{"compound": "AlSe (aluminum monoselenide)", "space_group": "R-3m, rhombohedral", "method": "HSE06+D3", "remark": "without LO-TO splitting", "highest zone-center phonon frequency [cm-1]": 468}
{"compound": "AlBN2", "space_group": "Pmc2_1, orthorhombic", "method": "DFT (r2SCAN)", "remark": "without LO-TO splitting", "highest zone-center phonon frequency [cm-1]": 1014}
{"compound": "NiAl5", "space_group": "P-3m1, trigonal", "method": "DFT (r2SCAN)", "remark": "without LO-TO splitting", "highest zone-center phonon frequency [cm-1]": 348}
{"compound": "Sc3CoAl3Ge2", "space_group": "P-62m, hexagonal", "method": "SevenNet-l3i5 (machine-learned potential)", "remark": "without LO-TO splitting", "highest zone-center phonon frequency [cm-1]": 377}
{"compound": "Mo2InC", "space_group": "R3m, rhombohedral", "method": "PET-MAD-S 1.6 (machine-learned potential)", "remark": "without LO-TO splitting", "highest zone-center phonon frequency [cm-1]": 569}
{"compound": "K2BaTa2O7", "space_group": "I4/mmm, tetragonal", "system": "8 GPa", "method": "hybrid DFT (HSE06)", "remark": "without LO-TO splitting", "highest zone-center phonon frequency [cm-1]": 870}
{"compound": "MnRh", "space_group": "Pmma, orthorhombic", "method": "DFT-PBEsol", "remark": "not the ground state; doubtful; without LO-TO splitting", "highest zone-center phonon frequency [cm-1]": 276}
{"compound": "ordered Sn0.75Ge0.25Se", "space_group": "Pm, monoclinic", "system": "ε = -2.25% along [010], all other strain components zero", "method": "rVV10", "remark": "without LO-TO splitting", "highest zone-center phonon frequency [cm-1]": 191}
{"compound": "Mg2GaPN4", "space_group": "Pmn2_1, orthorhombic", "system": "+1.6% (001) biaxial strain, out-of-plane dimension fixed", "method": "r2SCAN+D3(BJ)", "remark": "without LO-TO splitting", "highest zone-center phonon frequency [cm-1]": 925}
{"compound": "TiTaRuAl", "space_group": "Pmmm, orthorhombic", "method": "hybrid DFT (HSE06)", "remark": "without LO-TO splitting", "highest zone-center phonon frequency [cm-1]": 386}
{"compound": "CaBe2N2", "space_group": "I4/mcm", "method": "PET-OMAD-S (machine-learned potential)", "remark": "without LO-TO splitting", "highest zone-center phonon frequency [cm-1]": 1104}
{"compound": "In4GaP3Sb2", "space_group": "R3m, rhombohedral", "system": "8 GPa", "method": "DFT-PBEsol", "remark": "without LO-TO splitting", "highest zone-center phonon frequency [cm-1]": 361}
{"compound": "MgCd3SeTe3", "space_group": "R3m, rhombohedral", "method": "SevenNet-0 (machine-learned potential)", "remark": "without LO-TO splitting", "highest zone-center phonon frequency [cm-1]": 238}
{"compound": "PbCd2S2Se", "space_group": "Cmc21", "method": "hybrid DFT (HSE06)", "remark": "without LO-TO splitting", "highest zone-center phonon frequency [cm-1]": 286}
{"compound": "HfCo3B", "space_group": "Pm-3m, cubic", "method": "MACE-MPA-0 (machine-learned potential)", "remark": "without LO-TO splitting", "highest zone-center phonon frequency [cm-1]": 631}
{"compound": "SnCdSeTe", "space_group": "P6_3mc, hexagonal", "method": "rVV10", "remark": "without LO-TO splitting", "highest zone-center phonon frequency [cm-1]": 180}
{"compound": "K2TaNbO6", "space_group": "R3m, rhombohedral", "method": "DFT (r2SCAN)", "remark": "without LO-TO splitting", "highest zone-center phonon frequency [cm-1]": 915}
{"compound": "ordered In0.25Al0.75As", "space_group": "Pmm2, orthorhombic", "method": "HISS", "remark": "without LO-TO splitting", "highest zone-center phonon frequency [cm-1]": 390}
{"compound": "GaMoO4F", "space_group": "P4/nmm", "system": "at 8 GPa", "method": "hybrid DFT (HSE06)", "remark": "without LO-TO splitting", "highest zone-center phonon frequency [cm-1]": 1064}
{"compound": "ordered Si0.5Sn0.5", "space_group": "Cm, monoclinic", "method": "DFT-PBEsol", "remark": "without LO-TO splitting", "highest zone-center phonon frequency [cm-1]": 451}
{"compound": "Ni2Ga2Sn", "space_group": "P-3m1, trigonal", "method": "CHGNet 0.3.0 (machine-learned potential)", "remark": "without LO-TO splitting", "highest zone-center phonon frequency [cm-1]": 190}
{"compound": "AlCdPt2In2", "space_group": "P-4m2, tetragonal", "system": "fixed MgCdPt2In2 cell", "method": "DFT (r2SCAN)", "remark": "without LO-TO splitting", "highest zone-center phonon frequency [cm-1]": 216}
{"compound": "RbKLiAs", "space_group": "P2_1/m, monoclinic", "method": "MACE-MPA-0 (machine-learned potential)", "remark": "without LO-TO splitting", "highest zone-center phonon frequency [cm-1]": 467}
{"compound": "Ti3MnFe2", "space_group": "P4/mmm, tetragonal", "system": "4 GPa", "method": "DFT (r2SCAN)", "remark": "without LO-TO splitting", "highest zone-center phonon frequency [cm-1]": 384}